Compound	Symmetry	Case	Theory	Remark	Result
La4AsSe2S	Fmmm	-	vdW-DF2	-	density of states within about 0.4 eV of the Fermi energy 0.600 states/eV per atom
KCN5O2	Cc	(001) plane strained biaxially by -1.5%	DD-RSH-CAM	-	calculated lowest direct band-gap energy E_dir 6.627 eV
CdMn2O4	Imma	-	HSE03	-	net magnetic moment μ 0.29 Bohr magnetons per atom
Hf2Al intermetallic	Cmcm	-	HSE06	-	θD from elastic constants 300.0 K
MgSc2Sn2	P4/mbm	-	LDA	-	density of states within about 0.2 eV of the Fermi energy 0.467 states/eV per atom
C22H10Cl4N2	P-1	at 1.5 GPa	GW (G0W0@r²SCAN)	-	calculated lowest direct band-gap energy E_dir 3.113 eV
Pt7Co	Fm-3m	-	HISS	doubtful	longitudinal wave speed cL in a polycrystal 4.520 km s⁻¹; transverse sound velocity vt of the polycrystalline aggregate 2.325 km s⁻¹; θD from elastic constants 315.5 K
ordered Sn0.75Ge0.25Se2	P-3m1	-	LDA	doubtful: it includes the strain energy of another functional's geometry	heat of formation -0.26 eV/atom
Pd2CuSn intermetallic	P4/mmm	-	TM	-	average volume per atom 15.1 Å3/atom
In2AlGaSe4 (indium aluminum gallium selenide)	P1	(010) plane strained biaxially by -1.6%	PBEsol	-	longest Al–X distance (X = first-shell neighbor) 2.429 Å; relative change in the (010) interplanar spacing 1.361 %
TiTaO4 (titanium tantalum oxide)	I-4m2	-	LDA	-	net magnetic moment μ 0.12 Bohr magnetons per atom
MnFe2PtCo2	Cmmm	-	GAM	doubtful: it includes the strain energy of another functional's geometry	heat of formation -0.14 eV/atom
Ba2Fe13O22	Cmce	-	PBEsol	doubtful	heat of formation -1.49 eV/atom
Co5O8 (cobalt oxide)	F-43m	-	PBEsol+SOC	-	calculated energy gap 0.00 eV
C3HClTe3	P21/c	under 4 GPa pressure	r²SCAN+D4+SOC	-	calculated lowest direct band-gap energy E_dir 0.990 eV
NaCd4Bi3	P4/mmm	-	HSE06	doubtful: it includes the strain energy of another functional's geometry	heat of formation -0.07 eV/atom